β-Si3N4(0001) with NH2 and NH coverages of 6.0 and 6.0 nm⁻², band of the N-H stretch of hydrogen-bonded NH bonded to two Si (the lower in wavenumber of 2 such; one mode per cell) at the reacting site before the step N-H* + N-Hf(NH2)3* → (N)2Hf(NH2)2* + NH3 (earlier: HfCl4 binds at N-H and loses Cl as HCl, then NH3 replaces the grafted group's Cl with NH2, releasing HCl (three times)), A_cell = 1.5 nm² by rev-vdW-DF2 (remark: such values missed their lab check in r2SCAN+rVV10) -> ν̃_harm 2986 cm-1
InGaZnO4 (amorphous, quench rate = 3 K/ps), Zn atom (neighbours O at 1.93, 2.02, 2.04 and 2.25 Å; H at 1.82 Å; nearest metal In at 2.80 Å; 1.82 Å from the defect) at an O vacancy with one H 2.2 Å away (charge -1; as H on metal; the missing O was bonded to 1 In, 1 Ga and 2 Zn; the metals nearest to the vacant site are Ga at 1.7 Å, Zn at 1.8 Å, Zn at 2.3 Å, In at 2.4 Å and Zn at 2.9 Å) by r2SCAN ΔSCF (remark: not checked against measurements; a learned potential made the glass; metals trap two of the electrons, and in HSE06 such forms are almost never as stable as charge +1; without the cell's charged background, about 0.2 eV higher per unit of positive charge) -> Zn 2p core-level binding energy shift relative to the Zn average in the defect-free film -0.05 eV
amorphous Ga-Zn oxide (Ga:Zn = 1:5), O atom (bonded to 4 Zn; 1.88 Å from the defect) at an O vacancy (charge +2; the missing O was bonded to 4 Zn; nearest metals Zn at 1.6 Å, Zn at 1.9 Å, Zn at 2.2 Å, Zn at 2.5 Å and Zn at 3.1 Å) by HSE06 on r2SCAN geometries (remark: such values missed their lab check; a learned potential made the glass; includes a lasting rearrangement of the glass) -> ¹⁷O quadrupole coupling C_Q (eQV_zz/h) 3.34 MHz
sulfur-doped c-BN (F-43m) (S on 6.25% of N sites, 5.3×10²¹ S atoms per cm³), periodic dopants in charge state q = 0, undoped lattice parameters from r2SCAN, w/o SOC by LAK on r2SCAN geometries (remark: not checked against measurements; the Fermi level is uncertain) -> Fermi energy EF above the conduction-band minimum (CBM) 0.987 eV